Calculated properties

| Crystal | System | Theory | DOS within ~0.4 eV of EF [states/eV per atom] |
|---|---|---|---|
| gamma AlTi | point defect Na_Ti, 1 in 16 | r2SCAN | 0.808 |